Simulation summary

| Compound | Space group | System | Theory | Result |
|---|---|---|---|---|
| MgZn2Se3 (11-20) | P3m1 | slab thickness = 6.1 Å | HSE06 | ionisation energy 6.39 eV |
| ZnCuRh4O8 | F-43m | - | PBEsol | volume per atom 10.9 Å^3/atom |
| ordered Si0.375Ge0.625 | P-43m | - | r2SCAN | D_calc 4.288 g/cm^3; mean distance to the closest neighbouring atom 2.409 Å; a-axis lattice constant 5.575 Å; mean separation ⟨d⟩ between silicon and its 4 closest neighbors 2.405 Å; mean separation ⟨d⟩ between germanium and its 4 closest neighbors 2.420 Å |
| NiSn | Pnma | - | PBEsol | near-Fermi-level density of states (DOS, window half-width ≈ 0.2 eV) 0.283 states/eV per atom |
| AlGa3Te2Se2 | Cm | - | PBE+D3(BJ) | directionally averaged hole effective mass (harmonic mean) 0.210 m0; mixing enthalpy with respect to R3m Al2TeSe and R3m Ga2TeSe -5.851 meV per atom |
| TaP2 | I4/mmm | neutral Ta-on-P antisite, 27-atom cell, P-rich | MACE-MPA-0 (machine-learned potential) | formation enthalpy 2.14 eV |
| VTiGe2 | Immm | - | PBE | a-axis lattice constant 3.548 Å; cell parameter along the b axis 4.609 Å; unit cell dimension c 7.519 Å; D_calc 6.592 g/cm^3; mean distance to the closest neighbouring atom 2.576 Å; minimum interatomic distance 2.568 Å |
| MgTa2O6 | P42/mnm | (001) surface, 9.2 Å film | CHGNet 0.3.0 (machine-learned potential) | surface energy σ 1.49 J/m² |